{"compound": "TaCl5 adsorbed on the clean C54 TiSi2(001) surface", "system": "associative (non-dissociative) adsorption at 0.64 nm⁻²", "method": "optB88-vdW", "remark": "the thin slab distorts; the surface is metastable, as it has a lower form; at best metastable, as a reacted form is lower in r2SCAN+rVV10", "min. d(Ta–Si), adsorbate Ta to surface Si [Å]": 2.56}
{"compound": "TaF5 adsorbate on a clean CoSi2(111) substrate ending in a Si/Co/Si trilayer", "system": "associative (non-dissociative) adsorption at 0.91 nm⁻²", "method": "r2SCAN+rVV10", "remark": "partly dissociated, with a bond stretched by over 18%", "min. d(Ta–Si), adsorbate Ta to surface Si [Å]": 3.11, "min. d(Ta–Co), adsorbate Ta to surface Co [Å]": 2.48, "min. d(F–Si), adsorbate F to surface Si [Å]": 1.69, "largest Δd(Ta-F) on adsorption [Å]": 0.467}